Calculated properties

zinc-blende GeSi, interstitial magnesium atom, ordered model, q = +2, without phonon-carrier scattering / HSE06 (partly with r²SCAN force constants) + T-matrix and Boltzmann transport (remark: the same calculation in r2SCAN missed its lab check on dopants that give free carriers; the real, disordered material conducts heat much less well) / critical defect concentration for a 10% drop in κL at 300 K 1.6e+19 cm^-3 / critical defect concentration for a 50% drop in κL at 300 K 2.7e+20 cm^-3
3C-SiC (F-43m), Cl on C's site, charge +1, no free-carrier scattering / HSE06 (partly with r²SCAN force constants) + T-matrix and Boltzmann transport (remark: the same calculation in r2SCAN missed its lab check on dopants that give free carriers; the defect's scattering is probably a little low; may not be converged in the phonon mesh; from a small supercell, whose images affect the defect strongly) / critical defect concentration for a 10% drop in κL at 300 K 3.2e+18 cm^-3 / critical defect concentration for a 50% drop in κL at 300 K 7.1e+19 cm^-3
aluminum nitride, interstitial nickel atom, charge state +2, 2 unpaired electrons, free-carrier scattering neglected, directionally averaged / PBEsol (partly with r²SCAN force constants) + T-matrix and Boltzmann transport (remark: the same calculation in r2SCAN missed its lab check on dopants that give free carriers; the defect's scattering is probably a little low; leaves out scattering by the defect's spin or reorientation) / critical defect concentration for a 10% drop in κL at 300 K 5.4e+18 cm^-3 / critical defect concentration for a 50% drop in κL at 300 K 7.3e+19 cm^-3
indium gallium zinc oxide (R3m), gallium-site boron, ordered structure, neutral defect, directionally averaged / PBEsol (partly with r²SCAN force constants) + T-matrix and Boltzmann transport (remark: the same calculation in r2SCAN missed its lab check; the real, disordered material conducts heat much less well) / critical defect concentration for a 10% drop in κL at 300 K 5e+19 cm^-3 / critical defect concentration for a 50% drop in κL at 300 K 1e+21 cm^-3
magnesium oxide, interstitial carbon atom, neutral charge state, spin magnetic moment 2 μB / PBEsol (partly with r²SCAN force constants) + T-matrix and Boltzmann transport (remark: the same calculation in r2SCAN missed its lab check; leaves out scattering by the defect's spin or reorientation) / critical defect concentration for a 10% drop in κL at 300 K 2.4e+19 cm^-3 / critical defect concentration for a 50% drop in κL at 300 K 3.2e+20 cm^-3